Calculated properties

Within ωB97M-V//r2SCAN+rVV10, ZrCl4 adsorbed on a full inhibitor layer of butanethiol (bound by BuSH + OH* → C4H9S* + H2O; 3.3 per nm²) on amorphous HfO2 with 6.7 OH per nm² (1.19 nm² cell) (remark: not checked against measurements; includes a rearrangement of the surface; one patch of a glass that a learned potential made) is found to have a molecular E_ads, negative for exothermic adsorption of -1.75 eV. Within r2SCAN+rVV10, bis(hexafluoroacetylacetonato)copper adsorbed on a full inhibitor layer of aniline (bound by aniline → C6H6N* + ½ H2; 5.4 per nm²) on Cu (111), bare (1.48 nm² cell) (remark: not checked against measurements; crowded by its periodic images) is found to have a molecular E_ads, negative for exothermic adsorption of -1.04 eV. Bis(ethylbenzene)molybdenum adsorbed on a full inhibitor layer of aniline (bound by aniline → C6H6N* + ½ H2; 2.7 per nm²), less one molecule per cell, on W (110), bare (1.48 nm² cell) was studied in rev-vdW-DF2//r2SCAN+rVV10 (remark: not checked against measurements; a structure isn't fully relaxed; crowded by its periodic images), where its molecular E_ads, negative for exothermic adsorption equals -0.91 eV. TaCl5 adsorbed on a full inhibitor layer of (dimethylamino)trimethylsilane (bound by SiMe3(NMe2) → SiC5H14N* + ½ H2; 1.9 per nm²), less one molecule per cell, on Ru (0001), bare (1.57 nm² cell) was studied in optB88-vdW//r2SCAN+rVV10 (remark: not checked against measurements), where its molecular E_ads, negative for exothermic adsorption equals -3.67 eV.